According to HSE06, MoNbSi in P-62m has a mean atomic volume of 15.2 Å³/atom.